First-principles data

With PBEsol on HSE06 geometries, we obtain for an O<sub>N</sub>-O<sub>N</sub> pair in 2H-aluminum nitride (charge +1, spin 1/2, about Cs symmetry, nucleus: Al with 4 N at 1.88 to 1.90 Å, 5.3 Å from the atom with the most spin) (remark: this charge is never the stable one; the isotropic part lacks core polarization) an isotropic component of the aluminum-27 hyperfine interaction of 48.0 MHz and a ²⁷Al anisotropic hyperfine constant b (A∥ = a + 2b) of 1.86 MHz.

Calculations on Ga on Al's site next to Mg on Al's site in θ-Al2O3 (C2/m) (charge +1, spin 1, on the Al site with 4 O at a mean 1.77 Å and the Al site with 6 O at a mean 1.93 Å, about C1 symmetry, nucleus: Al with 4 O at 1.73 to 1.83 Å, 3.56 Å from the atom with the most spin) with DD-PBE0 on HSE06 geometries (remark: the isotropic part lacks core polarization) yield an isotropic component of the aluminum-27 hyperfine interaction of -11.7 MHz and a ²⁷Al anisotropic hyperfine constant b (A∥ = a + 2b) of 0.68 MHz.